| crystal | method | remark | density of states within about 0.2 eV of the Fermi energy [states/eV per atom] |
|---|---|---|---|
| zinc-blende indium monobismuthide | PW91 | doubtful | 0.116 |